Computed values

ordered W$_{0.5}$Mo$_{0.5}$PBr [P$\bar{6}$m2] (on the lattice of WMoP2Cl2) was studied in PBE+D3(BJ), where its density of states N(E) averaged over approximately E$_F$ ± 0.2 eV equals 0.763 states/eV per atom.

Ti$_3$WSi$_4$ [Pm] was studied in MACE-MPA-0 (machine-learned potential), where its G$_H$ equals 87.82 GPa and its VRH-averaged elastic modulus E equals 223.4 GPa.

Within HSE06@PBE, ordered GaP$_{0.375}$As$_{0.625}$ [P2] (-2.25% uniaxial strain along [100]) is found to have a computed smallest valence-to-conduction band gap at the same k-point of 1.725 eV.

SnHgS2 [P4mm] was studied in vdW-DF-cx, where its heat of formation equals -0.3 eV per atom.